DFT results

formula; space group; method; result
VMn6Al5; Immm; r2SCAN; "mean V Bader volume 11.9 Å^3; mean Mn Bader volume 15.9 Å^3; mean Al Bader volume 12.1 Å^3"
Cs2ThI2Br4; I4/mmm; r²SCAN+rVV10; "mean Cs Bader volume 41.1 Å^3; mean Th Bader volume 21.3 Å^3; mean I Bader volume 50.7 Å^3; mean Br Bader volume 41.8 Å^3"
ZrTaAl2; Pnma; r2SCAN; "mean Zr Bader volume 16.0 Å^3; mean Ta Bader volume 21.4 Å^3; mean Al Bader volume 17.9 Å^3"
MgHfPt2Al2; P-3m1; r2SCAN; "mean Mg Bader volume 5.3 Å^3; mean Hf Bader volume 13.9 Å^3; mean Pt Bader volume 32.2 Å^3; mean Al Bader volume 7.8 Å^3"